Simulation summary

ScZrPSe (space group R3m), (11-20) surface plane, film thickness 5.5 Å by HSE06 (remark: doubtful: it includes the strain energy of another functional's geometry) → surface energy per unit area 1.32 J/m2